trigonal Mn4Nb2O9 (space group #165) by r²SCAN+U => ab-plane effective electron mass 2.2 m_e, c-axis electron effective mass 1.6 m_e
La3Rh3Ga8 (space group C2/m) by DFT (r2SCAN) => closest Rh–Ga contact distance 2.53 angstrom, closest La–Ga contact distance 3.03 angstrom
monoclinic BaS5U2 (space group #14) by DFT (r2SCAN) => 5p orbital population per Ba atom (occupied states) 6.0, centroid of the occupied Ba 5p PDOS (E_VBM = 0) -12.90 eV, 6d orbital population per U atom (occupied states) 2.3, 5f orbital population per U atom (occupied states) 2.9, centroid of the occupied U 5f PDOS (E_VBM = 0) -0.89 eV, 3p orbital population per S atom (occupied states) 4.6
tetragonal FeI4Zn (space group #82) by r²SCAN+U+rVV10 shifted to the HSE06 gap => refractive index n (λ → ∞) 2.06, ε_inf 4.26, refractive index at 589 nm 2.15, double refraction at long wavelengths 0.009, birefringence (λ = 589 nm) 0.006, Abbe number 17
CmS2Br2 (space group C2/m) by r²SCAN+rVV10 => hole density-of-states effective mass 14 m_e, effective density of states for holes at T = 300 K 1.3e+21 cm^-3, energy offset ΔE to the next same-spin valence band 0.27 eV
orthorhombic ordered Hg0.5Zn0.5S (space group #62) by r²SCAN+rVV10 => 5d orbital population per Hg atom (occupied states) 9.9, centroid of the occupied Hg 5d PDOS (E_VBM = 0) -6.64 eV, 3d orbital population per Zn atom (occupied states) 10, centroid of the occupied Zn 3d PDOS (E_VBM = 0) -6.41 eV, 3p orbital population per S atom (occupied states) 5.1, centroid of the occupied S 3p PDOS (E_VBM = 0) -2.75 eV
orthorhombic ordered CsSnI0.5Cl2.5 (space group #38) by r²SCAN+rVV10 => principal EFG component Vzz at the Sn site -5.09 ×10²¹ V/m², EFG asymmetry parameter η at the Sn site 0.52, principal EFG component Vzz at the I site 30.8 ×10²¹ V/m², EFG asymmetry parameter η at the I site 0.09, magnitude of the I quadrupole coupling constant 512 MHz, highest nuclear quadrupole resonance frequency of iodine 153 MHz
monoclinic AlCl3 (aluminium trichloride) (space group #12) by hybrid DFT (HSE06) => calculated band gap 6.58 eV
HfZr3O8 (space group I-42m) by DFT (r2SCAN) => mean Bader charge on hafnium atoms 2.74 e, mean Bader charge on zirconium atoms 2.70 e, mean Bader charge on oxygen atoms -1.36 e
rhombohedral Cu3Pt5 (space group #166) by DFT (r2SCAN) => 5d orbital population per Pt atom (occupied states) 9.0, band center ε_5d − EF of occupied Pt states -3.45 eV, 3d orbital population per Cu atom (occupied states) 9.8, band center ε_3d − EF of occupied Cu states -2.24 eV
monoclinic CdCsLiO2 (space group #12) by hybrid DFT (HSE06) => calculated minimum direct band gap 2.99 eV, calculated Eg^SOC 2.90 eV
RbFeBr3 (space group C2/c) by r²SCAN+U+rVV10 shifted to the HSE06 gap => threshold energy for direct absorption of 1 per micrometer 3.92 eV, calculated optical absorption onset relative to Eg 0.13 eV, threshold energy for direct absorption of 10 per micrometer 4.62 eV, optical absorption coefficient for vertical transitions at a wavelength of 589 nm 0.00 per μm, ideal solar conversion efficiency of a 0.5 micron thick PV cell without phonon-assisted absorption 0.1 %